CeFeF6 in Fm-3m
functional: r²SCAN+U
m*_DOS (electrons): 19 m₀
effective density of states for electrons at T = 300 K: 2e+21 per cm³
gap to the next-higher conduction band in the same spin channel: 0.00 eV
energy of the opposite-spin conduction band minimum above the CBM: 1.88 eV
m*_DOS,h: 38 m₀
effective density of states at the valence band edge at 300 K: 5.9e+21 per cm³